Calculated properties

According to vdW-DF3-opt1, TiMgBr6 (space group R-3) has a hole mass (harmonic mean over directions) of 0.582 m_e.
According to DFT (r2SCAN), CoLaGe3 (space group I4mm) has a density of states within about 0.2 eV of the Fermi level of 0.354 states/eV per atom.
According to PET-OMat-S (machine-learned potential), Rh2Nb (space group Fd-3m) (remark: without LO-TO splitting) has a highest zone-center phonon frequency of 347 cm⁻¹.
At the DFT (r2SCAN) level, Ca3BaSe4 (space group I4/mmm) shows a hole mass (harmonic mean over directions) of 0.475 m_e and an energy relative to the P4/mmm order of 5.781 meV/atom.